DFT results

Q: What does LDA give for a B-for-C substitution (BC) (site 2 of 4) in Ta2Nb4MoC7 (space group R-3m, No. 166) (14.3% B substitution)?
A: The density of states within about 0.4 eV of the Fermi level is 0.398 states/eV per atom.

Task: estimate the r2SCAN-L result for a neutral Sr vacancy defect (VSr) (site 2 of 2) in Sr3Al2SnO9 (space group P-3m1, No. 164) (45-atom supercell).
Answer: density of states within about 0.4 eV of the Fermi level 0.707 states/eV per atom